Within r2SCAN, NaLi2Sc4W5Co2 (P4/mmm) is found to have a formation energy of 0.0 eV/atom.
Ba1 Cu1 Ga1 Na2 Si3 (Pmn2$_1$, orthorhombic) was studied in r2SCANh, where its formation energy equals -0.2 eV/atom.
Within r2SCAN+rVV10, CrSn2O4(PO4)2 (P21/c) is found to have a formation energy of -2.1 eV/atom.
Within r2SCAN, Ag2 Ge1 S2 Se1 (Cmc2$_1$, orthorhombic) is found to have a formation energy of -0.3 eV/atom.
Co1 Cu1 Ga2 Ge1 (P3m1, trigonal) was studied in r2SCAN, where its formation energy equals -0.1 eV/atom.
pyrochlore bismuth zirconate was studied in r2SCAN, where its formation energy equals -2.5 eV/atom.
Within HSEsol, Cu3TaTe2Se2 (Cmm2) is found to have a formation energy of -0.5 eV/atom.
Al2Cr3O12 (R-3) was studied in r2SCAN, where its formation energy equals -2.2 eV/atom.
Ta3W2In (Cmcm) was studied in r2SCAN, where its formation energy equals 0.0 eV/atom.
Within r2SCAN, Li2Mo3Se4 (P-1) is found to have a formation energy of -0.9 eV/atom.
Al2 Ba8 Si35 Zn9 (R3, rhombohedral) was studied in r2SCAN, where its formation energy equals -0.2 eV/atom.
Within r2SCAN, Sm4Re3Al5 (P21/m) (no spin) is found to have a formation energy of -0.4 eV/atom.